beta-iron disilicide, titanium substitutional on iron (TiFe) (site 2 of 2), 1 in 8; DFT (LDA) (remark: doubtful: it includes the strain energy of another functional's geometry); energy of substitution 2.53 eV
CoRu3Ca2B4 (P-4m2), carbon substitutional on boron (CB) (next to 4 Ru), 1 in 16; optB88-vdW (remark: doubtful: it includes the strain energy of another functional's geometry); energy of substitution 0.74 eV
Sb2AsS2 (C2/m), Ni substituting for Sb (3-fold site), 1 in 12; SevenNet-0 (machine-learned potential) (remark: doubtful: it includes the strain energy of another functional's geometry); energy of substitution 0.73 eV
two-layer pseudowollastonite (monocalcium silicate), boron substitutional on silicon (BSi) (site 1 of 2), 1 in 6; SevenNet-0+D3(BJ) (machine-learned potential); energy of substitution 3.07 eV
In3Ag (Pm-3m), magnesium substitutional on indium (MgIn) (10-fold site), 1 in 18; PET-OMat-S (machine-learned potential); energy of substitution -0.18 eV
Sc2Zn2O5 (R3m), Pb substituting for Sc (5-fold site), 1 in 8; r2SCAN+rVV10 (remark: doubtful: it includes the strain energy of another functional's geometry); energy of substitution 8.78 eV
ordered Sn0.25Ge0.5625Si0.1875 (P1), indium substitutional on germanium (InGe) (site 7 of 9), 1 in 18; PBEsol+D3(BJ) (remark: doubtful: it includes the strain energy of another functional's geometry); energy of substitution 0.62 eV
CuCo6 (C2/m), gold substitutional on cobalt (AuCo) (next to 10 Co and 2 Cu), 1 in 30; DFT-r2SCAN; energy of substitution 0.92 eV
In3GaS4 (P2/m), As substituting for S (site 1 of 4), 1 in 16; r2SCAN+SOC (remark: doubtful: it includes the strain energy of another functional's geometry); energy of substitution 2.17 eV
ZnCu4La2Si3 (C222), lead substitutional on silicon (PbSi) (4-fold site), 1 in 9; MACE-MPA-0 (machine-learned potential); energy of substitution 0.82 eV
1T'-tantalum(IV) telluride, arsenic substitutional on tellurium (AsTe) (site 2 of 3), 1 in 18; rVV10 (remark: doubtful: the cells may differ in a second way, such as a distortion that only some of them made, so their differences needn't come from the stated change); energy of substitution 0.35 eV
AlZnMg6 (C2/m), lithium substitutional on zinc (LiZn), 1 in 4; SG4; energy of substitution -0.09 eV
AgCNS (Pnnm), selenium substitutional on nitrogen (SeN), 1 in 8; PET-OMat-S (machine-learned potential); energy of substitution 1.30 eV
Pd2F5 (P-1), Cl substituting for F (site 2 of 3), 1 in 20; DFT-PBEsol; energy of substitution 1.08 eV
AgSc5S8 (I-4m2), phosphorus substitutional on sulfur (PS) (next to 4 Sc), 1 in 16; r2SCAN+rVV10+SOC; energy of substitution 3.36 eV
copper(II) tantalate (CuTa2O6) (Immm), tungsten substitutional on tantalum (WTa), 1 in 8; r2SCAN+D3(BJ)-ATM; energy of substitution 2.43 eV
In3Ga2AlSb6 (Pm), Si substituting for Sb (next to 1 Ga and 3 In), 1 in 12; PET-MAD-S 1.6 (machine-learned potential); energy of substitution 0.87 eV
CaGe2O5 (P-1), carbon substitutional on oxygen (CO) (site 1 of 5), 1 in 20; DFT-HSE06; energy of substitution 7.55 eV
AgTe3I (Pmna), S substituting for Te (3-fold site), 1 in 24; DFT (LDA) (remark: doubtful: it includes the strain energy of another functional's geometry); energy of substitution -0.22 eV
MoNbTa2C3 (R3m), manganese substitutional on tantalum (MnTa) (3-fold site), 1 in 8; DFT-HSE06; energy of substitution 0.65 eV
cubic Laves phase Cr2Nb, lead substitutional on chromium (PbCr), 1 in 16; LAK (remark: doubtful: it includes the strain energy of another functional's geometry); energy of substitution 1.46 eV
δ-Al3Pd2, iron substitutional on aluminum (FeAl) (11-fold site), 1 in 18; r2SCAN+rVV10; energy of substitution 1.99 eV
alpha-diarsenic tritelluride, platinum substitutional on arsenic (PtAs) (6-fold site), 1 in 12; r2SCAN+D3(BJ); energy of substitution -0.50 eV
Hf3Ti7Ga3Sb3 (P-62m), In substituting for Sb, 1 in 6; WC (remark: doubtful: it includes the strain energy of another functional's geometry); energy of substitution 1.26 eV
BaB2GeO6 (R-3), aluminum substitutional on germanium (AlGe), 1 in 7; r2SCAN+rVV10 (remark: doubtful: it includes the strain energy of another functional's geometry); energy of substitution -1.77 eV
AlSr2BaO4F (I4/mcm), cadmium substitutional on strontium (CdSr), 1 in 8; DFT-r2SCAN; energy of substitution 4.44 eV
rock salt zinc monoxide (Fm-3m), niobium substitutional on zinc (NbZn), 1 in 16; MS0; energy of substitution 0.83 eV
AlGa4InP6 (Pmm2), boron substitutional on gallium (BGa) (site 2 of 4), 1 in 8; SevenNet-l3i5 (machine-learned potential); energy of substitution 1.07 eV
Pd2Ti (I4/mmm), tungsten substitutional on palladium (WPd), 1 in 18; DFT-HSE06; energy of substitution 2.90 eV
Mg2C3 (Pnnm), Zn substituting for C (2-fold site), 1 in 24; PET-OMat-S (machine-learned potential); energy of substitution 4.32 eV
hexagonal tantalum heminitride (P-31m), bromine substitutional on nitrogen (BrN) (site 1 of 2), 1 in 9; rev-vdW-DF2 (remark: doubtful: it includes the strain energy of another functional's geometry); energy of substitution 9.61 eV
Ba2ZnO3 (C2/c), Cs substituting for Ba (site 1 of 2), 1 in 8; r2SCAN+D3(BJ) (remark: doubtful: it includes the strain energy of another functional's geometry); energy of substitution 4.29 eV